{"formula": "anatase HfO2", "sg": "I41/amd", "xc": "DFT (PBE)", "static dielectric constant κ": 13.4, "experiment": "HfO2 (phase not stated): static permittivity = 25 (bulk value)"}